DFT results

We ran DFT-r2SCAN on YPt2Al (P6_3/mmc) and found that its number of 4d electrons per yttrium atom in filled states is 2.0, its DOS-weighted average of E − EF over occupied Y 4d states is -2.91 eV, its number of 5d electrons per platinum atom in filled states is 9.0, its DOS-weighted average of E − EF over occupied Pt 5d states is -3.57 eV, its number of 3p electrons per aluminum atom in filled states is 2.1 and its DOS-weighted average of E − EF over occupied Al 3p states is -3.67 eV. We ran DFT-r2SCAN on NiPd8Ga2 (C2/m) and found that its number of 3d electrons per nickel atom in filled states is 8.7, its DOS-weighted average of E − EF over occupied Ni 3d states is -1.68 eV, its number of 4d electrons per palladium atom in filled states is 9.3, its DOS-weighted average of E − EF over occupied Pd 4d states is -2.76 eV, its number of 4s electrons per gallium atom in filled states is 1.1 and its DOS-weighted average of E − EF over occupied Ga 4s states is -7.20 eV. We ran DFT-r2SCAN on TiIrPdGa (I-4m2) and found that its number of 3d electrons per titanium atom in filled states is 2.8, its DOS-weighted average of E − EF over occupied Ti 3d states is -2.79 eV, its number of 5d electrons per iridium atom in filled states is 8.0, its DOS-weighted average of E − EF over occupied Ir 5d states is -3.37 eV, its number of 4d electrons per palladium atom in filled states is 9.2 and its DOS-weighted average of E − EF over occupied Pd 4d states is -4.25 eV. We ran r2SCAN+rVV10 on C8H8I2 (P21/c) and found that its number of 2p electrons per carbon atom in filled states is 3.1, its number of 1s electrons per hydrogen atom in filled states is 0.7, its occupied H 1s band centre relative to the VBM is -5.56 eV, its number of 5p electrons per iodine atom in filled states is 5.1 and its occupied I 5p band centre relative to the VBM is -1.26 eV.